Within transition-state theory on ωB97M-V//r2SCAN+rVV10 with a CCSD(T) cluster correction, the etch step (*O)(*Si)(*SiH)SiF + HF(g) → (*O)(*SiH)SiF2 + *SiH (HF breaking the Si-Si back bond; O inserted in one of its back bonds) on Si(100)-(2×1):H with one H on each dimer atom (simulation cell with a 1.18 nm² cross-section parallel to the surface) (remark: r2SCAN+rVV10 missed its lab check on barriers) is found to have a log10 of the reaction rate per free site (s⁻¹) from the gas at 1 Torr and 25 °C of -22.3, a log10 of the reaction rate per free site (s⁻¹) from the gas at 1 Torr and 250 °C of -11.4, a log10 of the reaction rate per free site (s⁻¹) from the gas at 1 Torr and 600 °C of -5.5, a log10(k/s⁻¹) from the adsorbed state at 25 °C of -18.5, a log10(k/s⁻¹) from the adsorbed state at 250 °C of -5.2 and a log10(k/s⁻¹) from the adsorbed state at 600 °C of 1.9.
The reaction O-MoOCl3* + H2O → O-MoCl3(OH)2* (addition across a double bond; following O-H* + MoOCl4 → O-MoOCl3* + HCl; the grafted Mo is bonded to one O of the surface) on α-cristobalite SiO2(101) terminated by 4.9 non-geminal single silanol groups per nm² (cell cross-section 1.63 nm² parallel to the surface) was studied in transition-state theory on rev-vdW-DF2//r2SCAN+rVV10 (remark: not checked against measurements; a higher saddle may lie on the way), where its log10 of the reaction rate per free site in s⁻¹ from the gas at 1 Torr and 100 °C equals -7.3, its log10 of the reaction rate per free site in s⁻¹ from the gas at 1 Torr and 200 °C equals -5.4, its log10 of the reaction rate per free site in s⁻¹ from the gas at 1 Torr and 300 °C equals -4.2, its log10 of the reaction rate per free site in s⁻¹ from the gas at 1 Torr and 400 °C equals -3.3, its log10(k/s⁻¹) from the adsorbed state at 100 °C equals -6.5 and its log10(k/s⁻¹) from the adsorbed state at 200 °C equals -2.5.